DFT results

formula  case  functional  remark  distance from Pt to Si (the 3 nearest Si) [Å]  stretching force constant between Pt and Si (the 3 nearest Si) [eV/Å²]  distance from Pt to Si (the 4th nearest Si) [Å]  stretching force constant between Pt and Si (the 4th nearest Si) [eV/Å²]
4H-silicon carbide  Pt-on-C substitution (PtC), 4H, C(k) site, neutral charge state  HSE  from a small supercell, whose images affect the defect strongly  2.25  13.2  2.29  12.7